1. Sn(OMe)4 adsorbed on bare Cu(111), coverage 1.14 per nm², intact: r2SCAN+rVV10 (remark: partly dissociated, with a bond stretched by over 18%) shortest bond from adsorbate Sn to surface Cu 2.45 Å, shortest bond from adsorbate O to surface Cu 2.02 Å, largest change in Sn-O bond length on adsorption 0.380 Å